With rev-vdW-DF2, we obtain for Nb substituting for Ta in TaWGe [P31m] (1 in 9) a density of states within about 0.4 eV of the Fermi level of 0.419 states/eV per atom.
Calculations on a TiPt<sub>2</sub>Zn<sub>2</sub>(001) slab [C2/m] (13.3 Å thin film) with DFT (r2SCAN) yield a work function of 4.64 eV.
Calculations on a neutral vacant Sc site (VSc) (site 1 of 2) in Sc<sub>3</sub>PdAg<sub>3</sub>O<sub>8</sub> [C2/m] (pure-element reservoirs, 30-atom supercell) with PET-OMat-S (machine-learned potential) yield a formation energy of 11.43 eV.
Calculations on K<sub>2</sub>GeI<sub>4</sub> [Fmmm] with DFT (PBEsol) (remark: doubtful: it relaxed to a cell whose proportions differ from the given one's by over 8%) yield a volume of 41.8 Å³ per atom.
With r²SCAN+rVV10, we obtain for the (100) surface of MnNiCu2 [I-4m2] (5.4 Å film) (remark: doubtful: it includes the strain energy of another functional's geometry) a surface energy of 2.21 J/m².
Calculations on Sr<sub>2</sub>Ag<sub>2</sub>ZrS<sub>5</sub> [C2/m] with hybrid DFT (HSE06) yield a calculated band gap of 1.19 eV.
Calculations on the (010) surface of CrRh5 [Cmmm] (5.6 Å film) with r²SCAN+rVV10 yield a density of states within about 0.2 eV of the Fermi level of 1.232 states/eV per atom, a spin polarisation near the Fermi level of 24.72 % and a largest spin moment on one atom of 2.434 μB.
With DFT (PBEsol), we obtain for Mg2NiAl3 [P63/mmc] a density of states within about 0.4 eV of the Fermi level of 0.330 states/eV per atom, a shear modulus (Hill average) of 50.25 GPa, a Young's modulus (Hill average) of 126.3 GPa, an elastic constant C11 of 149.6 GPa, an elastic constant C12 of 59.37 GPa and an elastic constant C13 of 44.91 GPa.
With hybrid DFT (HSE06), we obtain for a Fe<sub>3</sub>Co<sub>2</sub>Ni(11-20) slab [P3m1] (4.9 Å thin film) (remark: not the ground state; doubtful: the cells may be in different spin or electronic states, so their differences needn't come from the stated change) a density of states within about 0.2 eV of the Fermi level of 0.256 states/eV per atom and a spin polarisation near the Fermi level of -15.59 %.
Calculations on Cr substituting for Ta in Ta2SnO6 [C2/c] (1 in 8) with DFT (PBEsol) yield a net spin moment of the cell of 1 μB.
With r²SCAN+rVV10, we obtain for La<sub>2</sub>Fe<sub>2</sub>P<sub>2</sub>N [C2/m] a density of states within about 0.2 eV of the Fermi level of 0.684 states/eV per atom.
Calculations on W on the Mo site (WMo) in MoCo<sub>4</sub>Pt [F-43m] (1 out of 4) with DFT (PBEsol) yield a density of states within about 0.4 eV of the Fermi level of 1.476 states/eV per atom, a spin polarisation near the Fermi level of -43.44 %, a net spin moment of the cell of 10.64 μB and a largest spin moment on one atom of 0.754 μB.
With DFT (PBEsol), we obtain for neutral interstitial H (H<sub>i</sub>) in SrSnGeO<sub>5</sub> [C2/c] (32 atoms per supercell) a largest shift of a host atom of 0.405 Å.
With HISS, we obtain for Ca<sub>6</sub>GaAl [I4/mmm] a calculated band gap of 0.00 eV.
With vdW-DF3-opt2, we obtain for Ru on the Ge site (RuGe) (site 5 of 6) in germanium disulphide [Pc] (1 out of 12) a calculated widest gap near the Fermi level of 0.956 eV and a calculated gap between filled and empty levels of 0.956 eV. Experimentally, undoped GeS2 (amorphous, glass) has an optical gap of 3.2 eV (approximate).
With r²SCAN+D4, we obtain for Ca5N2SeS [Cm] a volume of 21.1 Å³ per atom.
With hybrid DFT (HSE06), we obtain for the (110) surface of chalcopyrite CuGaSe2 [I-42d] (5.9 Å film) an ionization potential of 6.05 eV.
Calculations on the (10-11) surface of Sn3Sb2Se6 [P-31m] (9.3 Å film) with DFT (PBEsol) yield an ionization potential of 4.09 eV.
Calculations on a V<sub>2</sub>Ru(001) slab [Cmcm] (8.4 Å thin film) with DFT (PBEsol) yield a density of states within about 0.2 eV of the Fermi level of 1.078 states/eV per atom.
With PBEsol+DMFT, we obtain for a NaCrSe<sub>2</sub>(11-20) slab [R3m] (3.7 Å thin film) a calculated band gap of 0.00 eV.
With r²SCAN+rVV10, we obtain for a neutral vacant Rb site (VRb) (4-fold site) in Rb<sub>3</sub>NiO<sub>2</sub> [P4<sub>1</sub>2<sub>1</sub>2] (pure-element reservoirs, 24-atom supercell) a formation energy of 0.73 eV.
With optB86b-vdW, we obtain for α-titanium(II) oxide [C2/m] (remark: doubtful: the average over energy may be far from the value at the Fermi level itself, and can even change the other way) a density of states within about 0.4 eV of the Fermi level of 0.447 states/eV per atom.
Calculations on Ti on the Cr site (TiCr) in CrPd<sub>9</sub>Ag<sub>2</sub> [P4/mmm] (1 out of 4) with DFT (PBEsol) (remark: not the ground state) yield a lattice constant a of 3.900 Å, a lattice constant c of 11.64 Å, a mean distance from the doped site to its 12 nearest neighbours of 2.711 Å and a change in volume per atom of 0.268 %.
Calculations on Cs2ZnSi [Cmcm] with PET-MAD-S 1.6 (machine-learned potential) yield a formation energy of -0.08 eV per atom.